Simulation summary

Formula, Space group, Case, Functional, Remark, Result
gas-phase reaction CoCp(C4H6) → Co(C4H6) + Cp, -, C4H6: butadiene, a collision-limit estimate on PBE0-D3(BJ), not checked against measurements; a ground state's spin is unsure, upper bound on log10(k∞/s⁻¹) at 200 °C -18.8; upper bound on log10(k∞/s⁻¹) at 300 °C -11.8; upper bound on log10(k∞/s⁻¹) at 400 °C -6.9
gaseous Al(SiCl3)Cl2, -, name: dichloro(trichlorosilyl)aluminium, B2GP-PLYP-D3(BJ)//ωB97X-D3(BJ), not checked against measurements, IP_vert 10.39 eV; adiabatic ionisation potential (AIP) for forming the rearranged cation 9.15 eV; vertical electron affinity (VEA) 0.74 eV; electron affinity E(optimized neutral) − E(optimized anion) 1.79 eV; negative-ion vertical detachment energy 2.87 eV
layered hexagonal GaN (layers constrained to be planar) with 41.7% of the cations replaced by Sc atoms that fill adjacent basal planes one after another, -, unstrained Ga28Sc20N48 supercell, r²SCAN+rVV10, -, Sc effective coordination number 4.6; average length of bonds to Sc 2.105 angstrom; Ga effective coordination number 4.7; average length of bonds to Ga 2.059 angstrom; N effective coordination number 4.7; average length of bonds to N 2.078 angstrom
the gas-phase ion-pair formation e⁻ + WHF5 → WHF4⁺ + F⁻ + e⁻, -, -, ωB97M-V//ωB97X-D3(BJ), not checked against measurements, thermochemical threshold at 0 K 9.93 eV
clean Mo(110), -, "reaction HfCl4 → HfCl3* + Cl* at a full inhibitor layer of bis(dimethylamino)dimethylsilane (bound by SiMe2(NMe2)2 → SiC6H17N2* + ½ H2; 2.0 per nm²), surface cell area 1.54 nm², p = 10 Pa", transition-state theory on rev-vdW-DF2//r²SCAN+rVV10, "not checked against measurements; from a constrained structure, not a true saddle; the inhibitors move aside, over an unknown barrier; the top may be a constrained point on the way into the layer; with estimated vibrations", "Arrhenius activation energy at 250 °C, relative to the adsorbed state 0.72 eV; log k (base 10, k in s⁻¹) for the surface reaction from the adsorbed state at 250 °C 5.9; log10 of the rate constant of the reverse reaction in s⁻¹ at 250 °C -5.9; log10 of the reactive uptake coefficient at 250 °C -7.3"
monoclinic (P21/c) Hf0.5Zr0.5O2 with Ba on 3.12% of the cation sites and compensating vacancies on 1.56% of the O sites, -, "clamped to the polar phase's (111) plane at +3% biaxial strain, in its own lowest orientation, one quasi-random Zr16Hf15BaO63 cell", r²SCAN, not checked against measurements, shortest pseudocubic lattice parameter 5.007 angstrom; intermediate pseudocubic lattice constant 5.189 angstrom; longest pseudocubic lattice parameter 5.361 angstrom
second transition state in the aqueous cleavage of the Si-Si bond of Si(SiH3)(OH)F-SiH3 (a cluster model of silicon) by water, -, "3 further explicit waters, in pure water, associative path; at this point: Si-Si breaks and 3 H transfers", B3LYP-D4/C-PCM, -, Si(central)–Si(leaving) bond length 3.535 angstrom; imaginary frequency magnitude 34 cm⁻¹
amorphous Al2O3 with 7.2 OH per nm², -, "reaction Mo(CO)6 → Mo(CO)5* + CO at a full inhibitor layer of pivalic acid (bound by tBuCOOH + OH* → C5H9O2* + H2O; 3.6 per nm²), 1.11 nm² cell", r²SCAN+rVV10, "not checked against measurements; from a constrained structure, not a true saddle; one patch of a glass that a learned potential made; the slab has a lower form", transition-state energy referenced to the reactants at infinite separation 5.37 eV; ΔE‡ (from the adsorbed state) 5.74 eV
monoclinic hafnia, "P21/c, monoclinic", "C substitutional on O, charge +4, at a 3-fold site of O, C1 symmetry, local vibrational mode: the 2nd highest of 3, mainly a stretch of O-C", RPBE at r²SCAN's lattice, "its lab check passed, but had no case like this", harm. freq. 1152 cm⁻¹
HZO, "Pc, monoclinic", "H interstitial, spin state with total moment 1 μB for defect charge 0 and 0 μB for defect charge -1", HSE, one charge is never the lowest (negative U); a lower electronic state was found; the host also self-traps holes; such energies were too low in their lab check, vertical emission energy for radiative capture of a hole by the defect in charge state -1 0.71 eV
Al(CH3)ClF surface species on an Al3Ti(110) slab with aluminum termination, -, -, optB88-vdW//rev-vdW-DF2, the same calculation in rev-vdW-DF2 missed its lab check on binding energies, "harmonic-oscillator adsorption free energy at 10 Pa, 200 °C -0.48 eV; harmonic-oscillator adsorption free energy at 10 Pa, 300 °C -0.21 eV; harmonic-oscillator adsorption free energy at 10 Pa, 400 °C 0.05 eV"
amorphous InGaZnO_x (In/Ga/Zn molar ratio 3/1/2), -, "Zn atom (bonded to 4 O; 3.58 Å from the defect) at an O vacancy (charge 0; the missing O was bonded to 1 In, 1 Ga and 2 Zn; nearest metals Ga at 1.7 Å, In at 1.9 Å, Zn at 2.4 Å, Zn at 2.9 Å and Zn at 2.9 Å)", LAK on r²SCAN geometries, such values missed their lab check; a learned potential made the glass; includes a lasting rearrangement of the glass, C_Q(⁶⁷Zn) 27.1 MHz